{"compound": "Au2ZnSiSe4", "space_group": "I-4", "method": "r2SCAN", "volume [Å^3/atom]": 23.7}
{"compound": "I2 Mn2 O1 Se1", "space_group": "Pmm2", "method": "rev-vdW-DF2", "net spin moment [Bohr magnetons per atom]": 1.36}
{"compound": "dinickel germanide", "space_group": "P63/mmc", "system": "+1% uniaxial deformation along [0001]", "method": "PET-OMAD-S (machine-learned potential)", "volume [Å^3/atom]": 11.5}
{"compound": "Mg2 O4 Sn1 Zn1", "space_group": "I4mm", "method": "PBEsol", "remark": "doubtful", "harmonic average of the effective mass of holes over crystal directions [m0]": 1.473}
{"compound": "Cu1 Ge2 O5 Zr1", "space_group": "P3m1", "method": "LDA", "ΔEf [eV per atom]": -1.68}
{"compound": "Mn1 Nb1 Si1", "space_group": "P-62m", "system": "under biaxial strain of -1.5% in the (0001) plane", "method": "PET-OMat-S (machine-learned potential)", "strain energy Es [meV/atom]": 3.183, "average in-plane normal stress (+ tensile, − compressive) [GPa]": -2.250}
{"compound": "bcc molybdenum", "method": "PBEsol", "DOS within ~0.2 eV of EF [states/eV per atom]": 0.630, "mean Fermi velocity ⟨vF⟩ [10⁵ m/s]": 7.757}
{"compound": "ordered Mg0.25Cd0.5Zn0.25Te", "space_group": "Cm", "system": "+1% uniaxial deformation along [001]", "method": "PBE", "cell length a [Å]": 15.15, "b lattice parameter [Å]": 4.564, "cell parameter along the c axis [Å]": 8.030, "mass density [g/cm^3]": 5.008, "avg. NN distance rNN [Å]": 2.765, "shortest Zn–neighbor distance in the first coordination shell [Å]": 2.682}
{"compound": "O2 S3 Se1 Ti1 Zr1", "system": "two-dimensional structure, both in-plane lattice constants changed by +1%", "method": "LDA", "remark": "doubtful", "ionisation energy [eV]": 5.49}
{"compound": "cubic vanadium monocarbide", "experimental value": "density = 5.71 g/cm³ (cubic, theoretical density), a = 4.18 Å (NaCl type)", "method": "PBE", "mass density [g/cm^3]": 5.823, "avg. NN distance rNN [Å]": 2.078, "cell length a [Å]": 4.157, "mean V-site bond distance (CN = 6) [Å]": 2.078}
{"compound": "FeSi-type ruthenium monosilicide", "method": "SCAN", "volume [Å^3/atom]": 12.8}
{"compound": "Co1 Nb2 Ru1", "space_group": "P4/mmm", "method": "PBEsol", "remark": "not the ground state", "bulk modulus K [GPa]": 227}